Calculated properties

Task: estimate the DD-PBE0 on HSE06 geometries result for F_O-Fe_Ga in beta-gallium(III) oxide (charge 0, spin 2, on the O site with 3 Ga at a mean 1.91 Å and the Ga site with 6 O at a mean 2.00 Å, about C1 symmetry, nucleus: F with 2 Ga at 1.90 to 2.13 Å and 1 Fe at 2.26 Å, part of the defect, 2.26 Å from the atom with the most spin).
Answer: Fermi contact hyperfine constant for ¹⁹F 61.1 MHz, ¹⁹F axial hyperfine parameter (A∥ − a_iso)/2 12.6 MHz and integrated spin magnetization in the atom's Voronoi volume 0.028 electrons

Task: estimate the r2SCAN result for an In atom (bonded to 6 O; to 5 O without the defect; 3.33 Å from the defect) at an O vacancy with one H 3.1 Å away (charge -1; as H on metal; the missing O was bonded to 1 Ga and 2 Zn; the metals nearest to the vacant site are Zn at 1.6 Å, Ga at 1.6 Å, Zn at 2.2 Å, Zn at 2.6 Å and In at 3.3 Å) in amorphous In-Ga-Zn oxide (In:Ga:Zn = 2:1:1) (remark: not checked against measurements; a learned potential made the glass; the structure isn't a minimum in HSE06; it may ionize in a larger cell; metals trap two of the electrons, and in HSE06 such forms are almost never as stable as charge +1; without the cell's charged background, about 0.2 eV higher per unit of positive charge; with the core hole its sign may differ).
Answer: initial-state ΔBE(In 1s) vs. the In mean in the defect-free film -0.54 eV and defect-induced initial-state shift in the In 1s binding energy of the same atom -0.49 eV

Task: estimate the r2SCAN result for As_N-B_Ga in hexagonal gallium(III) nitride (charge +4, C1 symmetry, local vibrational mode: the 4th highest of 5 found about its light atoms, in a phonon gap) (remark: its lab check passed, but had no case like this; further local modes may be missing).
Answer: change in harmonic wavenumber when the defect's boron-11 atom is replaced by boron-10 5.5 cm⁻¹ and harmonic wavenumber shift Δν for ¹⁵N-for-¹⁴N substitution at one nitrogen atom 1.47 Å from the defect's boron -6.7 cm⁻¹

Task: estimate the HSE06-D3(BJ)//r2SCAN+rVV10 with a ωB97M-V cluster correction result for the etch step (*Ge)GeCl3 + H(g) → *Ge• + GeHCl3(g) (H• breaking the last Ge-Ge back bond) on Ge(111) whose top-layer Ge atoms each carry one H (1.25 nm² supercell) (remark: r2SCAN+rVV10 missed its lab check on barriers; its electronic state is in doubt; semilocal DFT tends to lower or remove radicals' barriers).
Answer: activation energy from the adsorbed state 0.53 eV and saddle-point energy relative to the separated reactants 0.57 eV

Q: What does rev-vdW-DF2 give for the reaction Mo(CH2CHCH2)Cp(CO)2* + O* → Mo(cyclo[CCHCHCHCH])(CH2CHCH2)(CO)2* + OH* on Mo(111)?
A: The transition-state imaginary-mode wavenumber with immobile slab atoms, sign dropped is 1302 cm⁻¹ and the zero-point energy contribution to the forward activation barrier is -0.16 eV.

Q: What does rev-vdW-DF2 give for an ordered monolayer of the sulfonic acid C4H10O3S (R-SO3H → RSO3* + ½ H2, R = butyl) on adsorbate-free Al(111) surface (surface density 4.84 molecules per nm², 1 in each cell) (remark: this kind of calculation missed its lab check; such changes were mostly too negative; a thicker slab binds a little more weakly)?
A: The change in work function after coating (Δφ) is -1.99 eV.

Q: What does transition-state theory with Eckart tunneling on ωB97M-V//ωB97X-D3(BJ) give for the gas-phase abstraction Si(CH3)4 + NH2 → Si(CH2)(CH3)3 + NH3?
A: The log₁₀ of the second-order rate constant (cm³ molecule⁻¹ s⁻¹) in the infinite-pressure limit at 100 °C is -16.3, the log₁₀ of the second-order rate constant (cm³ molecule⁻¹ s⁻¹) in the infinite-pressure limit at 200 °C is -15.7, the log₁₀ of the second-order rate constant (cm³ molecule⁻¹ s⁻¹) in the infinite-pressure limit at 300 °C is -15.1 and the log₁₀ of the second-order rate constant (cm³ molecule⁻¹ s⁻¹) in the infinite-pressure limit at 400 °C is -14.7.

Q: What does TASK on r2SCAN geometries give for BAs (space group F-43m) doped with Si to 2.3×10²¹ cm⁻³ (6.25% substitution of As) (periodic charge-neutral doping, pristine r2SCAN lattice constants, SOC not included) (remark: not checked against measurements)?
A: The doped-to-undoped band velocity ratio at the Fermi surface, corrected for supercell band folding is 0.98, the unfolded-band spectral weight at kF is 91 %, the contribution of silicon orbitals to the band on the Fermi surface (FS) is 5.9 % and the fraction of the band on the replaced host atom prior to doping, at the Fermi surface is 3.6 %.

Q: What does HSE06 on r2SCAN+rVV10 geometries give for polar orthorhombic (Pca21) Hf0.5Zr0.5O2 with Al on 6.25% of the cation sites and compensating vacancies on 1.56% of the O sites (clamped to the polar phase's (001) plane at +1% biaxial strain, in its own lowest orientation, one quasi-random Hf15Zr15Al2O63 cell) (remark: not checked against measurements)?
A: The calculated energy gap (counting any defect levels) is 5.13 eV.

Q: What does r2SCAN with semicore states give for an O atom (bonded to 4 In at 2.13 to 2.28 Å) in amorphous ternary oxide containing indium and zinc in a mole ratio of 5 to 1 (pristine, quenched model 3) (remark: such values missed their lab check; a learned potential made the glass)?
A: The ¹⁷O quadrupolar coupling constant C_Q is 3.57 MHz.

Q: What does PBEsol ΔSCF on HSE06 geometries give for an N atom (bonded to 2 Si at 1.68 to 1.72 Å and 1 Ga at 1.91 Å; 2.7 Å from the defect's centre; 1.1 Å into the amorphous Si3N4 from the interface at the Ga face (0001) of GaN) at an N dangling bond (backed by two Si and one Ga) (charge -1; 1.2 Å into the amorphous Si3N4 from the interface at the Ga face (0001) of GaN) in a stack of Si3N4 on the polar faces of GaN (remark: atoms' shifts narrowly missed their lab check; one small model of the interface; includes this model's interface dipole)?
A: The N 1s core-level shift (CLS) from the mean binding energy inside the GaN in the absence of the defect is -1.10 eV, the initial-state component of the N 1s binding-energy shift, referenced to the average peak position inside the pristine GaN is -1.72 eV and the N 1s core-level shift due to final-state screening, measured from the interior average of the GaN with the defect absent is 0.62 eV.

Task: estimate the HSE06 result for a Ru_i center in 4H-silicon carbide (polytype: 4H, defect charge: -1, total spin: 1/2, approx. defect point group: C1).
Answer: total net spin on carbon atoms 0.47 electrons, total net spin on ruthenium atoms 0.35 electrons and total net spin on silicon atoms 0.17 electrons

Q: What does r2SCAN+rVV10 give for the reaction Si-C + CH3OH → Si-OCH3 + H-C of one molecule with one Si-C bond in Si32C16O48H32 model of organosilicate glass (SiCOH) in which one bridge in four is CH2 (one bond chosen as representative, 1.85 Å long, coordination 2 O + 2 C at the attacked Si and 2 H + 2 Si at the leaving C, angles to the bond at that C 109°, 109°, 110°) (remark: this method missed its lab check on reaction energies; the glass is a bond-switching model)?
A: The reaction free energy (25 °C, 1 bar of each gas) is 0.70 eV, the reaction free energy (400 °C, 1 bar of each gas) is 1.39 eV and the reaction free energy (900 °C, 1 bar of each gas) is 2.27 eV.

Task: estimate the DD-r2SCAN result for Al_Si-Au_Si in diamond cubic silicon (lowest-energy configuration for each charge state).
Answer: relaxation volume at charge +1, Fermi level at the top of the valence band 7.5 Å3, trace of the relaxation volume tensor for q = +1, EF at the CBM 4.8 Å3, (dE_f/dε_∥)_min over orientations, (001) biaxial strain, tension positive, q = +1, EF = E_VBM -94 meV/%, biaxial strain coefficient of the defect formation energy ((001) plane, tensile positive), highest value over all orientations, charge state +1, Fermi energy at the valence-band edge -41 meV/%, strain derivative of the defect formation energy for uniaxial stress along [110] (tensile strain positive), charge state +1, EF at the VBM, minimum over defect orientations -100 meV/% and strain coefficient of the formation energy (tension positive) for uniaxial loading along [110] with free lateral relaxation, most positive over orientations, charge +1, Fermi level at EV 11 meV/%

Task: estimate the rev-vdW-DF2 result for the saddle point for B diffusing into ferromagnetic Ni(111) (between the most stable absorbed states of B at depths ≤ 2.15 Å and 2.15–4.3 Å, at 2.1 atoms/nm²).
Answer: largest shift in a host atom's position 1.56 angstrom and deformation energy E_def of the host lattice 2.65 eV

Q: What does r2SCAN+rVV10 give for polar orthorhombic (Pca21) ZrO2 with Sr on 6.25% of the cation sites and compensating vacancies on 3.12% of the O sites ((001) film at +2% biaxial strain, one quasi-random Zr30Sr2O62 cell, uniform polarization reversal with oxygen crossing the cation planes, through Pbcm) (remark: this method missed its lab check; real films switch at far lower fields)?
A: The forward intrinsic coercive field (maximum-slope estimate from the switching path) is 14.8 MV/cm and the intrinsic Ec from the steepest slope of the path (backward) is 14.8 MV/cm.